Simulation summary

| crystal | system | theory | remark | result |
|---|---|---|---|---|
| defect complex of C_O and H near the interface of amorphous HfO2 on amorphous InGa3Zn2O8 | in the amorphous InGa3Zn2O8, 1.9 Å away from interface 1 | r2SCAN | one site in one model; one charge is only metastable; the same calculation in HSE06 missed its lab check | ε(+1/0) − E_VBM, a-InGa3Zn2O8 2.74 eV |
| N on O's site near the interface of amorphous Al2O3 on amorphous InGa3Zn2O8 | 2.5 Å into the amorphous InGa3Zn2O8 from interface 1, at a site bonded to 2 Ga + 2 Zn | HSE06 | one site in one model; a metastable level; the glass itself may hold the carrier; includes a wider rearrangement of the stack; not converged with the cell's size; an unsure charge correction; this method missed its lab check | ε(+5/+4) − E_VBM, a-InGa3Zn2O8 2.81 eV; energy from the +5/+4 transition level up to the amorphous InGa3Zn2O8 CBM 0.05 eV; ε(+5/+4) − E_VBM, a-Al2O3 2.56 eV; energy from the +5/+4 transition level up to the amorphous Al2O3 CBM 2.87 eV; ε(+4/+3) − E_VBM, a-InGa3Zn2O8 2.39 eV; energy from the +4/+3 transition level up to the amorphous InGa3Zn2O8 CBM 0.47 eV |